the gas-phase ligand exchange GeH3CH3 + Al(CH3)3 → GeH2(CH3)2 + AlH(CH3)2 / ωB97M-V//ωB97X-D3(BJ) (remark: not checked against measurements) / enthalpy of reaction at 298 K: 14.6 kJ/mol / ΔGr at 1 bar and 100 °C: 11.9 kJ/mol / ΔGr at 1 bar and 200 °C: 10.8 kJ/mol / ΔGr at 1 bar and 300 °C: 9.7 kJ/mol / ΔGr at 1 bar and 400 °C: 8.6 kJ/mol
Ru at the Σ17 (410)[001] symmetric tilt grain boundary in fcc Cu, 1.26 solute atoms per nm² / RPBE (remark: the same calculation in r2SCAN missed its lab check) / minimum segregation energy over all sites, relative to the most stable bulk Cu site (negative if bound): -0.04 eV
amorphous phase of In-Ga-Zn-O with 1:4:1 cation stoichiometry, O atom (bonded to 1 In, 2 Ga and 1 Zn; 2.91 Å from the defect) at interstitial H (charge -1; as H on metal; nearest metals Ga at 1.6 Å, Zn at 2.4 Å, Ga at 2.8 Å, Zn at 2.9 Å and Ga at 3.0 Å) / DFT (r2SCAN) (remark: such values missed their lab check; a learned potential made the glass; usually not the lowest form at this charge) / C_Q(¹⁷O): 3.50 MHz / ηQ: 0.17
amorphous In-Ga-Zn oxide (In:Ga:Zn = 2:1:3), In atom (bonded to 5 O and 1 H; to 6 O without the defect; 2.19 Å from the defect) at an O vacancy holding one H (charge -1; as H on metal; the missing O was bonded to 2 In, 1 Ga and 1 Zn; nearest metals In at 2.0 Å, In at 2.2 Å, Zn at 2.5 Å, Ga at 3.0 Å and Zn at 3.1 Å) / DFT (r2SCAN) (remark: not checked against measurements; a learned potential made the glass; metals trap two of the electrons, and in HSE06 such forms are almost never as stable as charge +1; without the cell's charged background, about 0.2 eV higher per unit of positive charge; with the core hole its sign may differ) / initial-state In 1s core-level binding energy shift relative to the In average in the defect-free film: 0.01 eV / In 1s binding energy shift without final-state effects, relative to the same atom in the absence of the defect: 0.24 eV
0.25 ML O(fcc)/Ir(111)-(2×2), surface O atom (bonded to 3 Ir, and to Al of the adsorbate; 0.1 Å above the adsorbate-free surface's top heavy atom) beside intact adsorbed Al(NMe2)3, coverage 0.98 per nm² / PBEsol ΔSCF on r²SCAN+rVV10 geometries (remark: its lab check passed, but had no case like this) / O 1s binding energy (referenced to the Fermi level, calibrated to one measured line): 531.02 eV
Si(111), with one OH on each top Si atom, ordered monolayer of the aminosilane C10H17NSi (O-H* + R-SiMe2(NMe2) → O-SiMe2R* + HNMe2, R = phenyl) / r²SCAN+rVV10 on rev-vdW-DF2 geometries (remark: not checked against measurements; a small difference, which magnifies errors) / reaction energy per additional molecule as coverage goes from 2.23 to 2.61 nm⁻² (negative if favourable): -0.5 eV
zirconium diboride [P6/mmm], vacancy-mediated migration of Ti, on Zr's site, paired with a vacancy of Zr, rich limits set by the pure elements or spontaneous vacancies, ignoring other compounds / optB86b-vdW on r²SCAN geometries (remark: the same calculation in r2SCAN missed its lab check; may not be converged with the cell's size; diffusion in real samples may be far faster) / activation energy of diffusion with equilibrium vacancies, Zr-rich: 11.12 eV / activation energy of diffusion with equilibrium vacancies, B-rich: 7.96 eV
A-type lanthanum oxide, Co-on-La substitution, charge +3, spin 5/2, about Cs symmetry, nucleus: O with 1 Co at 1.79 Å and 3 La at 2.65 to 3.21 Å, 1.79 Å from the atom with the most spin / hybrid DFT (HSE06) (remark: a lower, rearranged state exists) / site-projected net spin of p character (PAW sphere): 0.390 electrons
baddeleyite (zirconia), pair made of a Nb-on-Zr substitution and a Ge-on-Zr substitution, charge 0, spin 1/2, about C1 symmetry, nucleus: Zr with 7 O at 2.05 to 2.28 Å, 3.65 Å from the atom with the most spin / r²SCAN on HSE06 geometries (remark: not checked against measurements; this charge is never the stable one) / quadrupole interaction constant eQV_zz/h for zirconium-91: -19.9 MHz
hydroxylated α-cristobalite SiO2(101) (single silanols, 4.9 OH/nm²), reaction O-InMe2* + MeOH → O-InMe(OMe)* + CH4 (co-reactant's ligand exchange; following O-H* + InMe3 → O-InMe2* + CH4; the grafted In is bonded to one O and one OH of the surface), 1.63 nm² cell / HSE06-D3(BJ)//r²SCAN+rVV10 (remark: r2SCAN+rVV10 missed its lab check on barriers) / E_act (adsorbed reactants → TS): 1.27 eV / ETS relative to the separated reactants: 0.38 eV / reverse activation barrier Ea,r with respect to the adsorbed products: 1.41 eV
Bi3SbTe6 [R-3m], Ru interstitial, an ordered alloy, with the pure elements as reservoirs / hybrid DFT (HSE06) (remark: a lower state may be missing; a hybrid suits this metal reservoir poorly; not checked against measurements) / formation energy (EF = Eg/2): 1.10 eV / favored charge state for the Fermi level at the gap center: 2 e / defect formation energy at the valence band maximum (q = +2): 0.39 eV / defect formation energy at the valence band maximum (q = +1): 0.82 eV / defect formation energy at the valence band maximum (q = 0): 1.27 eV
interstitial H near the nitrided SiO2/4H-SiC(11-20) interface, 0.2 Å into the 4H-SiC from interface 1, bonded to 1 N at charge +1, bonded to 1 Si at charge -1 / hybrid DFT (HSE06) (remark: one site in one model; this method missed its lab check) / +1/-1 CTL referenced to the 4H-SiC VBM: 2.63 eV / +1/-1 transition level below the CBM of 4H-SiC: 0.50 eV / trap energy ET − EV for the +1/-1 transition, with respect to the a-SiO2 valence band: 5.17 eV / CTL (+1/-1) depth below the a-SiO2 CBM: 2.31 eV
Si–O bond cleavage in the low-k organosilicate cluster model Si(CH3)2(OH)–OSi(OH)3 by HF with H3PO4 in aqueous solution, 3 further explicit waters, etchant at 1 mol/L, its parts already together, associative path / LC-ωPBE-D3(BJ)/SMD//B3LYP-D4 (remark: this method missed its lab check; in ωB97M-V/SMD it lies below a neighboring minimum, so is no barrier from that side) / Gibbs free energy of the second transition state (H transfer) relative to the separated reactants at 25 °C: 68.9 kJ/mol / Gibbs energy of the third activated complex (breaking of the Si-O bond and transfer of H) minus that of the separated reactants at 25 °C: 71.3 kJ/mol
bare AlN(10-10), band of the antisymmetric C-H stretch of CH3 bonded to N (the highest in wavenumber of 3 such; one mode per cell) at the reacting site after the step Hf(NMe2)4 → Hf(NMe2)3* + NMe2*, 0.9 nm² cell / rev-vdW-DF2 (remark: the product may have lower forms) / harmonic frequency: 3025 cm^-1
amorphous InGaZnO4 of low density (5.53 g/cm³), Zn atom (bonded to 4 O; 3.23 Å from the defect) at an O vacancy with one H 2.7 Å away (charge -1; as H on metal; the missing O was bonded to 2 In and 1 Zn; the metals nearest to the vacant site are Zn at 1.7 Å, In at 1.7 Å, In at 2.3 Å, Zn at 3.2 Å and In at 3.3 Å) / DFT (r2SCAN) (remark: such values missed their lab check; a learned potential made the glass; metals trap two of the electrons, and in HSE06 such forms are almost never as stable as charge +1) / ⁶⁷Zn quadrupole coupling C_Q (eQV_zz/h): -14.6 MHz / ηQ: 0.51
solid Hf(C6H10NO)2(NEt2)2 (C6H10NO has SMILES CN=C(C)C=C(C)[O-]), molecular crystal, space group C2/c, 2 formula units per primitive cell, hypothetical packing copied from the Zr analogue / rev-vdW-DF2 (remark: this method missed its lab check on differences between like compounds; this functional's sublimation energies depend on the pseudopotentials) / molar sublimation enthalpy Δ_subH_m(298 K): 132.0 kJ/mol
wurtzite gallium nitride [P63mc], pair made of a Mn-on-Ga substitution and a Ca-on-Ga substitution, net spin 2 μB at charge +1 and 3 μB at charge 0 / DFT (r2SCAN) (remark: such values missed their lab check) / emission linewidth at 0 K for electron capture by the +1 charge state: 0.47 eV
Rh(hfac)(CO)2 adsorbed on Rh(211) precovered with 5.6 Al per nm², 1.78 nm² cell, hfac: hexafluoroacetylacetonate / optB88-vdW//rev-vdW-DF2 (remark: the same calculation in rev-vdW-DF2 missed its lab check on clean surfaces; it may split as it lands; it binds differently on the clean surface) / adsorption energy relative to that on the clean surface (positive = destabilized): -1.64 eV
bare Au(111), ordered monolayer of the carboxylic acid C7H6O2 (R-COOH → RCOO* + ½ H2, R = phenyl), 3.92 molecules per nm², 2 per cell / rev-vdW-DF2 (remark: this kind of calculation missed its lab check; such changes were mostly too negative; without the herringbone reconstruction) / change in work function after coating (Δφ): -1.03 eV
amorphous phase of In-Ga-Zn-O with 1:2:1 cation stoichiometry, Zn atom (bonded to 4 O; 3.28 Å from the defect) at interstitial H (charge -1; as H on metal; nearest metals Ga at 1.6 Å, Ga at 2.7 Å, Zn at 2.7 Å, Zn at 3.0 Å and Zn at 3.3 Å) / LAK on r²SCAN geometries (remark: such values missed their lab check; a learned potential made the glass; usually not the lowest form at this charge) / ⁶⁷Zn quadrupole coupling C_Q (eQV_zz/h): 41.9 MHz
P-doped γ-InSe (space group R3m), 6.25% P on the Se sublattice, 1.1×10²¹ cm⁻³, bulk layered crystal, periodic array of neutral dopants, site beside 3 In (in its layer's lower half, along z), at the undoped r2SCAN+rVV10 lattice, site symmetry 3m, no spin-orbit coupling / LAK on r²SCAN+rVV10 geometries (remark: not checked against measurements; another form is close in energy, and other methods may prefer it) / VBM position above EF in the charged, jellium-compensated undoped cell with the same hole count: 0.461 eV
wurtzite ZnO(10-10) surface, hydroxylated to 3.0 terminal OH nm⁻² and 3.0 bridging OH nm⁻², with 3.0 H2O nm⁻², reaction O-H* + GaMe3 → O-GaMe2* + CH4 (first ligand exchange), 1.34 nm² cell / RPBE//r²SCAN+rVV10 (remark: r2SCAN+rVV10 missed its lab check on barriers) / barrier height referenced to the adsorbed state: 0.58 eV / transition state energy with respect to the isolated reactants: 0.76 eV / Eb,rev referenced to the adsorbed products: 1.96 eV / max(Ej − Ei) over all states i and later states j of the reaction path, including the desorbed state: 0.76 eV
aluminum (111) (clean starting surface, added oxygen coverage 10.9 nm⁻²), recoil ejection of O from the surface, kick along the outward normal to the O atom, which has 3 O-Al bonds to the surface and lies 0.02 Å below the highest atom, 0.83 nm² cell at 0 K, one trajectory after a recoil of 10.81 eV / r²SCAN molecular dynamics / atomic-sphere magnetic moment of the O at t = 57.97 fs: 1.28 Bohr magnetons / atomic-sphere magnetic moment of the O at t = 73.2 fs: 1.32 Bohr magnetons
diamond (carbon), Bi–vacancy pair moving on the C sublattice, path: the lowest for long-range travel, charge -1 / DFT (r2SCAN) (remark: depends on the cell's size; a rival form or path lies close; this method missed its lab check) / migration barrier at a hydrostatic volumetric strain of -1.5%: 10.722 eV / migration barrier at a hydrostatic volumetric strain of +1.5%: 10.204 eV / migration energy at -2% biaxial strain in the (001) plane for the most favorable orientation: 10.19 eV / migration energy at +2% biaxial strain in the (001) plane for the most favorable orientation: 9.430 eV / activation energy for migration in the most favorable orientation, uniaxially stressed along [110] to -1% strain: 10.251 eV / activation energy for migration in the most favorable orientation, uniaxially stressed along [110] to +1% strain: 10.369 eV